W (space group Im-3m), Gd substituting for W, 1 in 32
functional: HSE06
degree of spin polarisation around EF: -0.91 %
net spin magnetisation per cell: 7.05 μ_B
largest local magnetic moment (spin contribution): 7.091 μ_B

MnPt2Al (space group P4/mmm), (110) surface, 4.0 Å film
functional: LDA
remark: not the ground state; doubtful
degree of spin polarisation around EF: -19.57 %

YMnPdSi2 (space group I-4m2), (100) surface plane, 4.0 Å film
functional: r2SCAN
remark: doubtful
degree of spin polarisation around EF: 52.60 %

Zr4MnRh3 (space group P4/mmm), (110) surface plane, 6.8 Å film
functional: r2SCAN
degree of spin polarisation around EF: -24.16 %
largest local magnetic moment (spin contribution): 3.691 μ_B